| crystal | space group | case | functional | remark | result |
|---|---|---|---|---|---|
| NiTeS2 | R-3m | - | LDA | - | density of states within about 0.4 eV of the Fermi energy 0.702 states/eV per atom |
| ScHfZr6 | Amm2, no. 38 | neutral Zr_Sc center, 32-atom cell, from the pure elements | r2SCAN | - | E_form 0.1 eV |
| Sc3Co2Zn | P4/mmm | - | MACE-MPA-0 (machine-learned potential) | without LO-TO splitting | maximum zone-center phonon frequency (no LO-TO splitting) 244 cm-1 |
| WMoGe2Si2 | Amm2, no. 38 | (010) facet, 4.6 Å film | HSE06 | - | calculated band gap 0.0 eV |
| LuHOSe | P21/m | - | N12-SX | - | calculated band gap 3.1 eV |
| Mg2ZnHgSSe3 | Pm, no. 6 | - | PBEsol | - | mass per unit volume 4.858 g/cm³; mean NN distance 2.460 angstrom; lattice parameter a 6.723 angstrom; lattice parameter b 4.130 angstrom; cell length c 7.185 angstrom; cell angle beta (conventional cell) 90.03 ° |
| BeZnSi2P4 | I-4, no. 82 | - | LDA | - | calculated widest gap in the density of states around EF 1.259 eV; calculated highest occupied to lowest unoccupied eigenvalue gap 1.259 eV |
| LaSnSe | P4/nmm | (100) surface, 16.7 Å film | HSE06 | doubtful | density of states within about 0.2 eV of the Fermi energy 0.294 states/eV per atom |
| La3ScI4Br4 | Cm, no. 8 | - | rVV10 | - | E_form -1.8 eV/atom |
| Pt2Pd4In | C2/m, no. 12 | (110) facet, 10.7 Å film | mBEEF | - | density of states within about 0.2 eV of the Fermi energy 1.113 states/eV per atom |
| Y3PtPd2In3 | P-62m | - | GAM | doubtful: it includes the strain energy of another functional's geometry | E_form -0.6 eV/atom |
| NaRhS2 | P-3m1 | (11-20) surface, 10.8 Å film | WC | - | calculated direct band gap 0.282 eV |